DFT results

- Mg$_{3}$MoO$_{6}$ (R$\bar{3}$), negative charge carriers (e⁻): HSE06 + SOC maximum PF/τ at room temperature 19 ×10¹⁰ W/(m K² s), maximum PF/τ at 600 K 24 ×10¹⁰ W/(m K² s), maximum PF/τ at 900 K 23 ×10¹⁰ W/(m K² s)
- ZrTi$_{2}$Pt$_{4}$Sb$_{4}$ (I$\bar{4}$2m), negative charge carriers (e⁻): r2SCAN + SOC (remark: The undoped crystal's own electrons and holes change the coefficient by 10 μV/K or more up to 10¹⁹ per cm³ at 900 K, and the second set's often at heavier doping and lower temperature too. Those values hang on the gap, and on giving electrons and holes the same relaxation time. HSE06 gives these bands a gap of 1.40 eV) largest ratio of power factor to scattering time at room temperature with a thermopower of at least 100 μV/K in magnitude 6.4 ×10¹⁰ W/(m K² s)
- Ag$_{3}$Ga$_{3}$SiSe$_{8}$ (P$\bar{4}$), negative charge carriers (e⁻): r2SCAN + SOC maximum PF/τ at room temperature 1.6 ×10¹⁰ W/(m K² s), maximum PF/τ at 600 K 4.3 ×10¹⁰ W/(m K² s), maximum PF/τ at 900 K 7.4 ×10¹⁰ W/(m K² s)
- CdZnSe2 (Cm), holes: HSE06 + SOC maximum PF/τ at room temperature 6.6 ×10¹⁰ W/(m K² s), maximum PF/τ at 600 K 22 ×10¹⁰ W/(m K² s), maximum PF/τ at 900 K 42 ×10¹⁰ W/(m K² s)